{"compound": "F on O's site in amorphous In-Ga oxide (In:Ga = 1:1)", "system": "at an O site originally bonded to Ga at 1.84 Å, Ga at 1.85 Å, In at 2.18 Å, Fermi level at the conduction band minimum, against ½F2 and ½O2", "method": "r2SCAN", "remark": "a learned potential made the glass; not checked against measurements; one site in one model; in a larger cell the conduction band may take its electrons", "formation energy (charge -1) [eV]": 1.58}
{"compound": "a Si vacancy near the interface of SiO2 on Si(001) under 1.5% biaxial tension", "system": "2.1 Å into the Si from interface 1, at a site bonded to 4 Si, Fermi level at the VBM of Si, against Si", "method": "r2SCAN", "remark": "one site in one model; the defect moves or rebonds away from this site; includes a wider rearrangement of the stack; not checked against measurements", "formation energy (charge +2) [eV]": 2.33, "formation energy (charge +1) [eV]": 2.24, "formation energy (charge 0) [eV]": 2.08}
{"compound": "OSiO/Mo(321) adsorption system", "method": "optB88-vdW//rev-vdW-DF2", "remark": "the same calculation in rev-vdW-DF2 missed its lab check", "formation energy (against H2O(g), SiH4(g) and H2(g)) [eV]": -4.17}
{"compound": "CHC(C)OH/Ir(211) adsorption system", "method": "rev-vdW-DF2", "remark": "this method missed its lab check", "formation energy (against CH4(g), H2O(g) and H2(g)) [eV]": 2.39}
{"compound": "O_i defect in amorphous In-Ga-Zn oxide, cation ratio In:Ga:Zn = 1:2:1", "system": "at a site where it rests at charge 0 as a peroxide ion, with O bonded to Ga at 1.91 Å, Zn at 1.94 Å, and O bonded to Ga at 1.87 Å, Fermi level at the conduction band minimum, against ½O2", "method": "DD-PBE0", "remark": "a learned potential made the glass; not checked against measurements, and a related check on crystals missed; one site in one model", "formation energy (charge 0) [eV]": 0.95, "formation energy (charge -2) [eV]": -2.18}
{"compound": "CH2C(O)CHC(CH)O adsorbed on Rh(111) precovered with 6.0 O per nm²", "system": "1.01 nm² cell", "method": "r2SCAN+rVV10//rev-vdW-DF2", "remark": "the same calculation in rev-vdW-DF2 missed its lab check on clean surfaces; the slab's lower magnetic state isn't used", "formation energy (against CH4(g), H2O(g) and H2(g)) [eV]": 7.10, "change in adsorption energy from the clean surface (positive if weaker) [eV]": 1.07}
{"compound": "CH2CHCHCH on Si-terminated hexagonal MoSi2(10-11)", "method": "rev-vdW-DF2", "remark": "this method missed its lab check", "formation energy (against CH4(g) and H2(g)) [eV]": 3.43}
{"compound": "SiCl2N(C(CH3)(NCH3))(CH3) adsorbed on Ni/Si-terminated NiSi(010) (axes b < a < c)", "method": "optB88-vdW//rev-vdW-DF2", "remark": "the same calculation in rev-vdW-DF2 missed its lab check", "formation energy (against CH4(g), NH3(g), SiH4(g), HCl(g) and H2(g)) [eV]": -0.21}
{"compound": "TiCl adsorbed on the Al-terminated Al3Ti(110) surface", "method": "RPBE//rev-vdW-DF2", "remark": "the same calculation in rev-vdW-DF2 missed its lab check", "formation energy (against Ti(s), HCl(g) and H2(g)) [eV]": -1.53}
{"compound": "H interstitial near the amorphous ZrO2/amorphous Al2O3 interface", "system": "3.3 Å into the amorphous ZrO2 from interface 1, bonded to 1 O at charge +1, bonded to 2 Zr at charge -1, Fermi level at the VBM of amorphous ZrO2, against H2 molecules", "method": "HSE06", "remark": "one site in one model; not checked against measurements", "formation energy (charge +1) [eV]": -3.28, "formation energy (charge 0) [eV]": 2.53, "formation energy (charge -1) [eV]": 4.47}
{"compound": "cyclo[C(C(CH)(CH3))CHCHC(CH2)CHCH] adsorbed on Ru(0001)", "method": "optB88-vdW//rev-vdW-DF2", "remark": "the same calculation in rev-vdW-DF2 missed its lab check", "formation energy (against CH4(g) and H2(g)) [eV]": 7.11}
{"compound": "Ti(CH3CH(CH3)O)3(NH2) adsorbed on N/Ti-terminated TiN(100)", "method": "RPBE//rev-vdW-DF2", "remark": "the same calculation in rev-vdW-DF2 missed its lab check", "formation energy (against Ti(s), CH4(g), H2O(g), NH3(g) and H2(g)) [eV]": 3.88}